Calculated properties

## monoclinic ZrO2 in P21/c, vacancy of O next to interstitial H, charge -2, spin 1/2, on the O site with 4 Zr at a mean 2.21 Å, about C1 symmetry, nucleus: Zr with 6 O at 2.11 to 2.29 Å, with the most spin
HSE results
remark: hardly checked against measurements for such a metal; much of the isotropic part may be the PAW potential's error; the isotropic part is numerically unsure by about 3 MHz; the orbital term is left out, and may be large; the isotropic part lacks core polarization
isotropic component of the ⁹¹Zr hyperfine tensor: 29.6 MHz